harmonic transition-state theory on optB88-vdW//rev-vdW-DF2 run on Al(C2H5)Cl* → Al(C2H5)* + Cl* on the Al-terminated RuAl(100) surface (remark: the same calculation in rev-vdW-DF2 missed its lab check on barriers) finished: 200 °C forward rate constant, log10(k/s⁻¹) = 7.1, 300 °C forward rate constant, log10(k/s⁻¹) = 8.1, 400 °C forward rate constant, log10(k/s⁻¹) = 8.8, log10 of the site-normalized backward rate constant in s⁻¹ at unit coverages, 300 °C = 11.3
PBEsol on r2SCAN geometries run on aluminum in place of an tantalum atom in amorphous Ta4N, site-averaged (remark: not checked against measurements; a learned potential made the glass) finished: energy of substitution with Al and Ta chemical potentials taken from the bulk elements = 0.16 eV
harmonic transition-state theory on optB88-vdW//rev-vdW-DF2 run on the reaction cyclo[CH2CH2CHCHCH2CHCHCH]* + O* → cyclo[CCH2CH2CHCHCH2CHCH]* + OH* on Rh(211) (remark: the same calculation in rev-vdW-DF2 missed its lab check on barriers) finished: log10 of the forward rate coefficient in s⁻¹ per surface site at 200 °C, for unit coverages of the reactants = 1.3, log10 of the forward rate coefficient in s⁻¹ per surface site at 300 °C, for unit coverages of the reactants = 3.3, log10 of the forward rate coefficient in s⁻¹ per surface site at 400 °C, for unit coverages of the reactants = 4.7, log10 of the site-normalized backward rate constant in s⁻¹ at unit coverages, 300 °C = 0.5
ωB97M-V without VV10//ωB97X-D3(BJ) run on gaseous VH2, name: vanadium dihydride (remark: not checked against measurements) finished: average static electronic dipole polarizability = 6.68 Å^3
DD-PBE0 run on nitrogen incorporated in place of oxygen in the amorphous Ga2O3 network, at an O site with original Ga–O bond lengths of 1.82, 1.91 and 1.95 Å (remark: a learned potential made the glass; not checked against measurements, and a related check on crystals missed; one site in one model) finished: ΔE_rxn of O vacancy filling (½N2 reference, charge 0 → -1, EF = EC, negative when favored) = -0.85 eV, ΔE_rxn of O vacancy filling (½N2 reference, charge +2 → -1, EF = EC, negative when favored) = -2.93 eV
r2SCAN on HSE06 geometries run on baddeleyite-type hafnium dioxide, pair made of a nitrogen-on-oxygen substitution and a fluorine interstitial defect, net charge -1, electron spin 1/2, host O site with 3 bonds to Hf averaging 2.08 Å, symmetry close to C1 (remark: this charge is never the stable one) finished: summed spin population Σρ(F) = 0.09 electrons, summed spin population Σρ(Hf) = 0.00 electrons, summed spin population Σρ(N) = 0.78 electrons, summed spin population Σρ(O) = 0.13 electrons
r2SCAN+rVV10 run on single tungsten adatom on W(110) under a 3% biaxial compressive strain finished: shortest distance to an W atom at the transition state of the lowest-barrier hop = 2.39 angstrom, adatom z coordinate at the saddle point of the easiest hop, with the clean surface's topmost atom at z = 0 = 1.91 angstrom, Bader charge at the transition state for the most favourable hop = -0.12 e, adatom local spin magnetic moment, magnitude, by Hirshfeld analysis at the saddle of the minimum-barrier hop = 0.00 Bohr magnetons
DFT (r2SCAN) run on an extra Al atom in amorphous SiOₓ with x = 1.5, charge +1, mean over cells (remark: not checked against measurements; the glass is a bond-switching model) finished: migration barrier over 10 Å from the lowest-energy site = 2.06 eV
DFT (r2SCAN) run on amorphous InGaZnO4, Zn atom (bonded to 3 O; to 4 O without the defect; 1.85 Å from the defect) at an O vacancy (charge 0; the missing O was bonded to 1 In and 2 Zn; nearest metals Zn at 1.9 Å, In at 1.9 Å, Zn at 2.3 Å, Ga at 2.8 Å and Ga at 3.0 Å) (remark: such values missed their lab check; a learned potential made the glass) finished: zinc-67 quadrupolar coupling C_Q = 22.3 MHz, EFG tensor asymmetry = 0.78
hybrid DFT (HSE06) run on bixbyite In2O3 in Ia-3, Se on O's site finished: closest selenium–indium distance, charge state 0 = 2.41 angstrom, Se off-site displacement, q = 0 = 0.29 angstrom
optB88-vdW//rev-vdW-DF2 run on the reaction 10/3 Al3Ti(s) + TiCl4(g) → 13/3 TiAl2(s) + 2/3 [AlCl3]2(g) (remark: this method missed its lab check, putting depositions too far uphill) finished: ΔE_elec of reaction = -0.54 eV, reaction free energy at 200 °C with each gas at 1 bar = -0.25 eV, reaction free energy at 300 °C with each gas at 1 bar = -0.20 eV, reaction free energy at 400 °C with each gas at 1 bar = -0.15 eV
a collision-limit estimate on PBE0-D3(BJ) run on gas-phase reaction MoO(OEt)4 → MoO(OEt)3 + OEt (remark: not checked against measurements) finished: upper bound on log10(k∞/s⁻¹) at 200 °C = -7.0, upper bound on log10(k∞/s⁻¹) at 300 °C = -2.0, upper bound on log10(k∞/s⁻¹) at 400 °C = 1.4
rev-vdW-DF2 run on CNH2(ads) → CNH(ads) + H(ads) on Si-terminated PtSi(011) (axes b < a < c) finished: length of the breaking N-H bond in the transition state = 1.38 angstrom, ν‡ (magnitude of the imaginary frequency, fixed slab) = 1037 1/cm, Bader charge on the adsorbate in the transition state (net) = -0.65 e, ΔZPE‡ (forward) = -0.22 eV
DFT (r2SCAN) run on wurtzite Al0.67Sc0.33N containing 8.33 at.% lanthanum relative to total cations, (0001) growth plane, +1% biaxial strain, one quasi-random Al28Sc16La4N48 simulation cell, free of domain walls (remark: not checked against measurements) finished: e33 piezoelectric coefficient = 2.57 C m⁻², e31 piezoelectric coefficient = -0.59 C m⁻², e15 piezoelectric coefficient = -0.34 C m⁻², effective thin-film piezoelectric coefficient e31,f = -2.12 C m⁻²
one-shot HSE06 on r2SCAN+rVV10 orbitals and geometries run on free-standing (110) slab of monoclinic (P21/c) ZrO2 with 8 cation layers, 2 H2O adsorbed on each surface per 39 Å² cell (remark: the same calculation in r2SCAN+rVV10 missed its lab check) finished: γ_surf (mean of both faces, relative to the crystal and free H2O at 0 K) = 0.2 J m-2, E_ads per H2O on the clean slab (negative if exothermic) = -1.447 eV
r2SCAN+rVV10 run on free-standing wurtzite (P6_3mc) ZnO(0001) slab with 2 cation layers, 2×2 cell, with 1 × (O²⁻ added on the positive face and O²⁻ taken off on the negative face) per 36 Å² cell, faces named by its polarization as cut (remark: not checked against measurements; the film left that phase as it relaxed, and what it became depends on the search; the phase may yet survive in DFT) finished: interlayer spacing between cation layers 1 and 2 (numbered from the positively polarized surface) = 2.392 angstrom
transition-state theory with Eckart tunneling on ωB97M-V//ωB97X-D3(BJ) run on gas-phase ligand exchange Pt(CH3)2(cod) + AlH3 → PtH(CH3)(cod) + AlH2(CH3), cod: 1,5-cyclooctadiene (remark: not checked against measurements; one step's saddle wasn't found in DFT; overstated, as the saddle lies below the reactants) finished: log10 of the bimolecular rate constant in cm³/(molecule·s) at 100 °C (high-pressure limit) = -9.4, log10 of the bimolecular rate constant in cm³/(molecule·s) at 200 °C (high-pressure limit) = -9.4, log10 of the bimolecular rate constant in cm³/(molecule·s) at 300 °C (high-pressure limit) = -9.8, log10 of the bimolecular rate constant in cm³/(molecule·s) at 400 °C (high-pressure limit) = -10.3
detailed balance with unit sticking on rev-vdW-DF2 run on AlBr(ads) on Mo(321) (remark: this method missed its lab check on binding energies; some starts fell apart, so it may be short-lived) finished: log10 k_des(200 °C) in s⁻¹ = -23.5, log10 k_des(300 °C) in s⁻¹ = -16.6, log10 k_des(400 °C) in s⁻¹ = -11.8
PBE0-D3(BJ)//ωB97X-D3(BJ) run on gas-phase dissociative ionization e⁻ + c-C5H10 → C5H9 (SMILES [CH]1CCCC1) + H⁺ + 2 e⁻, parent molecule: cyclopentane finished: thermochemical onset at 0 K = 17.52 eV
r2SCAN+rVV10 run on Ga(acac)3 on the bare copper (111) surface, non-dissociative adsorption, θ = 0.67 nm⁻² finished: adsorbate charge state from Bader charge analysis (net charge, electron gain negative) = -0.12 e, change in surface work function due to the adsorbate = -1.72 eV
ωB97M-V//ωB97X-D3(BJ) run on gas-phase dissociative ionization e⁻ + P(iPr)Cl2 → PCl2 + iPr⁺ + 2 e⁻ (remark: not checked against measurements) finished: thermochemical onset at 0 K = 10.08 eV
scalar-relativistic ωB97M-V run on niobium–tellurium neutral-atom pair in isolation, lowest state found, impact parameter b = 0, vs. Ecm (remark: not checked against measurements) finished: classical turning point at 1000 eV = 0.705 angstrom, classical turning point at 3000 eV = 0.503 angstrom
LC-ωPBE-D3(BJ)/SMD//B3LYP-D4 with no outer waters run on [Fe(H2O)6]^3+ + NO2^- <=> [Fe(NO2)(H2O)5]^2+ + H2O (aqueous), ligand, in any protonation state: nitrite (remark: the same calculation in ωB97M-V/SMD missed its lab check; the method's mean absolute error on like measurements is 8.8 log units) finished: log10 K_assoc at T = 25 °C = 7.7
DFT (r2SCAN) run on layered hexagonal (held flat) GaN with Sc on 25% of the cation sites, stress-free, one quasi-random Ga36Sc12N48 cell (remark: not checked against measurements) finished: relative energy with respect to the wurtzite phase = 278.8 meV per formula unit
HSE06+D3(BJ)//r2SCAN+rVV10 run on Ag_4 cluster on the clean GaAs(110) surface, without surface reaction (remark: the same calculation in r2SCAN+rVV10 missed its lab check; the flat form isn't level) finished: energy of the heaped or upright form less the flat-lying form = 1.22 eV
HSE06-D3//r2SCAN+rVV10 run on RuCp2 adsorbed on α-quartz SiO2(0001) with 9.7 geminal silanols per nm², non-dissociative adsorption, θ = 0.70 nm⁻² (remark: the same calculation in r2SCAN+rVV10 missed its lab check) finished: electronic adsorption energy ΔE_ads, exothermic negative = -0.57 eV
ωB97M-V/SMD//B3LYP-D4 run on fifth transition state in the aqueous cleavage of the Si-N bond of SiH(NH2)2-NHSiH3 (a cluster model of hydrogen-rich nitride or polysilazane) by H3PO4, 3 further explicit waters, etchant at 1 mol/L, associative path; at this point: Si-N breaks finished: Si–N(leaving group) Wiberg bond index = 0.15, intrinsic atomic orbital (IAO) charge on the Si center = 1.54 e, partial charge on the leaving nitrogen from intrinsic atomic orbital analysis = -0.99 e
r2SCAN+rVV10 run on Ti-doped layered hexagonal GaN with charge-compensating cation vacancies (Ti on 12.5%, vacancies on 4.17% of cation sites), layers held flat, cell and ions relaxed to zero stress, single Ga40Ti6N48 SQS cell finished: effective coordination number around Ga = 3.7, average bond distance of Ga to its bonded neighbors = 1.952 angstrom, effective coordination number around Ti = 4.1, average bond distance of Ti to its bonded neighbors = 1.956 angstrom, effective coordination number around N = 3.7, average bond distance of N to its bonded neighbors = 1.954 angstrom
harmonic transition-state theory on rev-vdW-DF2 run on elementary step CH3NC* + O* → CH2NC* + OH* on Ru(0001) (remark: this method missed its lab check on barriers) finished: log10 of the forward rate coefficient in s⁻¹ per surface site at 200 °C, for unit coverages of the reactants = -0.5, log10 of the forward rate coefficient in s⁻¹ per surface site at 300 °C, for unit coverages of the reactants = 1.7, log10 of the forward rate coefficient in s⁻¹ per surface site at 400 °C, for unit coverages of the reactants = 3.3, log10 of the site-normalized backward rate constant in s⁻¹ at unit coverages, 300 °C = 7.8
HSE06 on r2SCAN geometries run on amorphous In-Ga-O with In:Ga = 1:1, Ga atom (neighbours O at 1.83, 1.85, 1.85 and 1.88 Å; nearest metal Ga at 3.08 Å; 5.22 Å from the defect) at an O vacancy (charge +1; the missing O was bonded to 3 In; nearest metals In at 2.0 Å, In at 2.1 Å, In at 2.5 Å, Ga at 3.4 Å and In at 3.4 Å) (remark: not checked against measurements; a learned potential made the glass; this method's Ga and In couplings were 30 to 70% too small in two measured radicals; the isotropic part lacks core polarization; this form is never the stable one in HSE06) finished: Ga-69 isotropic HFCC = 27.2 MHz, smallest-magnitude principal component of the ⁶⁹Ga HFC tensor = 25.7 MHz, ⁶⁹Ga hyperfine tensor eigenvalue of second-largest magnitude = 25.9 MHz, largest-magnitude principal value of the ⁶⁹Ga hyperfine tensor = 30.0 MHz
PBE0-D3(BJ) on r2SCAN+rVV10 geometries run on a-Si2N2O, reaction Si-N + H2O → Si-OH + H-N of one molecule with one Si-N bond, one site selected as typical, initial bond length 1.75 Å, attacked Si linked to 1 O and 3 N, leaving-group N to 3 Si at 87° and 134° to the bond being broken (remark: barely checked against measurements; a learned potential made the glass; other bonds change too; probably about 0.2 eV too low, to judge by coupled cluster on molecules; includes the molecule's move from another atom, where it may react more easily; the attacked bond doesn't fully break) finished: ETS − E(lowest state of the molecule beside the bond) = 2.42 eV
PBE0-D3(BJ) run on gas-phase reaction AlH2F → AlH + HF finished: magnitude of the imaginary frequency at the transition state = 1276 1/cm, Al-H distance of the breaking bond at the TS = 1.733 angstrom, Al-F distance of the breaking bond at the TS = 1.928 angstrom, r‡(F···H), forming = 1.186 angstrom